First-principles data

TiVCo2Si2 in P2_1/m, +2% biaxial strain in the (001) plane / MACE-MPA-0 (machine-learned potential) / strain energy per atom: 8.453 meV/atom / average in-plane stress (tensile positive): 5.277 GPa
GaAlN2 in P3m1, -2.25% uniaxial strain along [11-20], other dimensions held / PET-MAD-S 1.6 (machine-learned potential) / strain energy per atom: 6.508 meV/atom / uniaxial stress (+ tensile, − compressive): -8.689 GPa
SiGe in Ama2, +3% shear strain between [001] and [010] / MACE-MPA-0 (machine-learned potential) / strain energy per atom: 3.536 meV/atom / τ: 1.736 GPa
Sn3S4Se2, freestanding sheet, +1.5% uniaxial strain in its plane, at right angles to a shortest lattice vector, other dimensions held / PET-OMat-S (machine-learned potential) / strain energy per atom: 1.723 meV/atom / uniaxial stress (tension positive): 0.893 N/m
In3AlP2As2 in Pmm2, -1.5% biaxial strain in the (001) plane / PET-OMat-S (machine-learned potential) / strain energy per atom: 3.218 meV/atom / average in-plane stress (tensile positive): -1.318 GPa
ZrTiS4 in P-3m1, +1% biaxial strain in the (0001) plane / DFT (LDA) / strain energy per atom: 1.804 meV/atom / average in-plane stress (tensile positive): 1.632 GPa
MnCu3 in Cmmm, +1.5% uniaxial strain along [010] / SevenNet-0 (machine-learned potential) (remark: not the ground state) / strain energy per atom: 0.194 meV/atom / uniaxial stress (+ tensile, − compressive): 0.382 GPa
Pb3SnO4 in Pm, -2% biaxial strain in the (001) plane / rev-vdW-DF2 / strain energy per atom: 5.605 meV/atom / average in-plane stress (tensile positive): -2.209 GPa
Ga3Al3As5Sb in P3m1, +1% biaxial strain in the (0001) plane / DFT (r2SCAN) / strain energy per atom: 2.356 meV/atom / average in-plane stress (tensile positive): 1.560 GPa
WMoSi4 in P2, -1% biaxial strain in the (001) plane / DFT-PBEsol / strain energy per atom: 4.621 meV/atom / average in-plane stress (tensile positive): -5.513 GPa
AgCuF4 in P2_1/c, +1.2% shear strain between [001] and [010] / PET-OMat-S+D3(BJ) (machine-learned potential) / strain energy per atom: 0.038 meV/atom / τ: 0.076 GPa
InAlP2 in R3m, +2% biaxial strain in the (0001) plane / GFN1-xTB (tight binding) / strain energy per atom: 7.345 meV/atom / average in-plane stress (tensile positive): 2.406 GPa